Computed values

* fluorinated α-Al2O3 (0001) with terminal and bridging F coverages of 5.1 and 5.1 nm⁻², recoil ejection of AlF2 from the surface, 14.82 eV outward normal kick, whole AlF2 moiety with shared ligands, anchored by 2 Al-O and 2 F-Al bonds, Al 1.61 Å below the highest atom, 1.37 nm² cell, 0 K, 1 trajectory: r2SCAN molecular dynamics AlF2 center-of-mass kinetic energy along the surface normal at 91.7 fs 1.85 eV